According to DFT (r2SCAN), antifluorite Li2Te (Fm-3m) has a bulk modulus of 27 GPa. According to r2SCAN+rVV10, CsK2PrSb2O6 (P-3) has a shear modulus of 22.7 GPa and a Young's modulus of 56.3 GPa. According to r2SCAN+rVV10, rhombohedral Bi2Te3 has a net magnetic moment of 0.0 μB per atom. At the DFT (r2SCAN) level, Hf2ZnC (P63/mmc) shows a formation energy of -0.6 eV per atom. At the DFT (r2SCAN) level, the (211) surface of Ca3GaN (Pm-3m) shows a surface energy of 0.8 J/m². According to DFT (r2SCAN), the (120) facet of Cu2CdSiTeS3 (Pmn21) has a surface energy of 0.4 J/m². At the hybrid DFT (HSE06) level, ordered Sb2Te1.5Se1.5 (Cm) (remark: without spin-orbit coupling) shows a theoretical band gap of 0.3 eV. Experimentally, Sb2Te1.5Se1.5 (alloy) has an optical gap of 0.09 eV (optical properties). According to G0W0@HSE06 with spin-orbit coupling, In2GeS (I-42d) has an inversion energy by G0W0 (negative if inverted) of 0.81 eV and a margin of the class by G0W0 of 0.81 eV.